The recoil ejection of MoCl3 from the surface of monolayer of MoS2 to which 2.9 Cl per nm² have been added (T = 0 K, supercell area 1.40 nm², outward normal recoil of the whole MoCl3 species, with its Mo atom 2.06 Å deeper than the topmost atom and 2 Mo–S bonds to the surface) was studied in DFT (r2SCAN) (remark: on a coarse k-mesh that may miss the band edges), where its computed pre-recoil slab bandgap equals 0.30 eV.